DFT results

At the r2SCAN+rVV10 level, TaV8Zn3Ga2C4 [P-6m2, No. 187] (partner: Cu(111)) shows a work of adhesion to Cu(111) by r2SCAN+rVV10 of 4.21 J/m² and a wetting ratio with Cu(111) by r2SCAN+rVV10 of 1.13.
At the r2SCAN+rVV10 level, PrIr3Ga2 [P6/mmm, No. 191] (partner: Cu(111)) shows a work of adhesion to Cu(111) by r2SCAN+rVV10 of 2.90 J/m² and a wetting ratio with Cu(111) by r2SCAN+rVV10 of 0.78.
According to r2SCAN+rVV10, Zr2Ta2GaB6 [R-3m, No. 166] has a work of adhesion to Cu(111) by r2SCAN+rVV10 of 4.53 J/m².
According to r2SCAN+rVV10, TaPt2Be [P4/mmm, No. 123] (partner: Cu(111)) has a work of adhesion to Cu(111) by r2SCAN+rVV10 of 3.61 J/m² and a wetting ratio with Cu(111) by r2SCAN+rVV10 of 0.97.
At the r2SCAN+rVV10 level, Hf2AlN MAX phase [P63/mmc, No. 194] (partner: Cu(111)) shows a work of adhesion to Cu(111) by r2SCAN+rVV10 of 2.34 J/m², a wetting ratio with Cu(111) by r2SCAN+rVV10 of 0.63 and an energy of the interface with Cu(111) by r2SCAN+rVV10 of 1.51 J/m².
At the r2SCAN+rVV10 level, Zr3Ta2SiB8 [P-6m2, No. 187] (partner: Cu(111)) shows a work of adhesion to Cu(111) by r2SCAN+rVV10 of 4.49 J/m².
According to r2SCAN+rVV10, PrIr4Ga [Pmma, No. 51] (partner: Cu(111)) has a work of adhesion to Cu(111) by r2SCAN+rVV10 of 3.97 J/m² and a wetting ratio with Cu(111) by r2SCAN+rVV10 of 1.07.